monoclinic HfO2, Li_Hf, net spin moment: 3 μB for charge +2, 2 μB for charge +1; DD-r²SCAN (remark: the same atoms are lower as another defect; the spin is unsure; from an extrapolated curve; such values missed their lab check); relaxation energy in charge state +2, from the equilibrium geometry of charge state +1 1.09 eV; electron–phonon coupling strength (Huang–Rhys factor) in charge state +2, from the geometry of charge state +1 34